DFT results

Sc6As2SeS3 [C2/m] by DFT-r2SCAN -> g(EF) 0.42 per eV per atom
LaRh2Sb2 [P4/nmm] by DFT-r2SCAN -> g(EF) 0.58 per eV per atom
Sc2GaAl3 [Pmm2] by DFT-r2SCAN -> g(EF) 0.36 per eV per atom
ZrPt [Cmcm] by DFT-r2SCAN -> g(EF) 0.38 per eV per atom
CaZn17Al [R3m] by DFT-r2SCAN -> g(EF) 0.28 per eV per atom
Ti8Pt7Al15 [Imm2] by DFT-r2SCAN -> g(EF) 0.13 per eV per atom
Cu5Al [P-62m] by DFT-r2SCAN -> g(EF) 0.27 per eV per atom
LaY2ScSb4 [P2/m] by r²SCAN+rVV10 -> g(EF) 0.11 per eV per atom
Pd8TeSe2 [C2/m] by DFT-r2SCAN -> g(EF) 0.54 per eV per atom
Pd4InAl3 [R3] by DFT-r2SCAN -> g(EF) 0.27 per eV per atom
YHf2B6 [P6/mmm] by DFT-r2SCAN -> g(EF) 0.16 per eV per atom
Ba3AgSb2O9 [P-3m1] by DFT-r2SCAN -> g(EF) 0.079 per eV per atom
ScMgGa [P63/mmc] by DFT-r2SCAN -> g(EF) 0.60 per eV per atom
Ni2PtSb6 [P-31m] by DFT-r2SCAN -> g(EF) 0.27 per eV per atom
Sc2TiNi2 [P4/mbm] by DFT-r2SCAN -> g(EF) 0.99 per eV per atom
HfFeSi [Pnma] by DFT-r2SCAN -> g(EF) 0.21 per eV per atom
WMo3Te4S4 [P-6m2] by r²SCAN+rVV10 -> g(EF) 0.096 per eV per atom
Hf2GeSi [Amm2] by DFT-r2SCAN -> g(EF) 0.22 per eV per atom
ScIr2Si2 [P4/nmm] by DFT-r2SCAN -> g(EF) 0.44 per eV per atom
Pt5Sb2 [Cmcm] by DFT-r2SCAN -> g(EF) 0.54 per eV per atom
ScAg8In2 [C2/m] by DFT-r2SCAN -> g(EF) 0.35 per eV per atom
Ti3Co2Ni [P4/mmm] by DFT-r2SCAN -> g(EF) 0.93 per eV per atom
CsKCd2BiSb [P3m1] by r²SCAN+rVV10 -> g(EF) 0.011 per eV per atom
LaPdAuIn [R3m] by DFT-r2SCAN -> g(EF) 0.61 per eV per atom